Simulation summary

Al substituting for Li (Al_Li) in ferroelectric lithium metaniobate (R3c) (1 in 8) was studied in DFT-PBEsol (remark: doubtful: the cell isn't fully relaxed), where its total spin magnetic moment of the cell equals 0.002 μB and its maximum atom-resolved spin moment equals 0.000 μB.
A neutral vanadium vacancy (Vac_V) (site 1 of 7) in orthorhombic V15W (Cmmm) (32-atom cell, W-rich) was studied in DFT-r2SCAN, where its E_form equals 2.97 eV.
Within r2SCAN+SOC, Al substituting for Si (Al_Si) (next to 1 Fe, 7 Hf and 1 Si) in monoclinic Hf2FeSi2 (C2/m) (1 in 12) (remark: doubtful: it includes the strain energy of another functional's geometry) is found to have a substitutional energy of 1.12 eV.
cubic Mg4SnGeO8 (F-43m) was studied in DFT-PBEsol, where its computed bandgap equals 2.56 eV.
Within DFT-PBEsol, cubic calcium metagermanate perovskite (Pm-3m) is found to have a computed bandgap of 0.87 eV.
The (11-20) surface of In5N2As2Sb (R3m) (6.0 Å film) was studied in PET-OMAD-S (machine-learned potential), where its surface energy σ equals 0.40 J m-2.
Within r2SCAN+SOC, AgLiMnAsTe4 (I-4) is found to have a DOS within ~0.4 eV of E_F of 0.224 states/eV per atom, a maximum atom-resolved spin moment of 4.081 μB and a largest orbital moment magnitude on any atom of 0.037 μB.
Within DFT-HSE06, Te substituting for S (Te_S) in monoclinic Cu2B2SSe3 (C2) (1 in 4) (remark: doubtful: it includes the strain energy of another functional's geometry) is found to have a substitutional energy of 1.34 eV.